DFT results

compound, system, theory, remark, Fe–O_phenolic distance [Å], length of the bond between Fe and the ring N of the ligand [Å], shortest iron–water bond length [Å], largest Fe–Ow bond distance [Å]
dication [Fe(C9H6NO)(H2O)4]²⁺ in water, "octahedral, sextet, ligand bound by 1 phenolic O and 1 ring N; ligand, in any protonation state: 8-hydroxyquinolinate", B3LYP-D4/C-PCM with no outer waters, "a ligand is largely a radical, so the oxidation state is only formal", 1.972, 2.146, 2.113, 2.121